Zr replacing Al at the (112)[1-10] STGB in θ-CuAl2, one impurity atom per 0.83 nm²
functional: PBEsol
remark: not checked against measurements
ΔE_seg for the lowest-energy segregation site, bulk CuAl2 substitutional reference (negative = attractive): -0.39 eV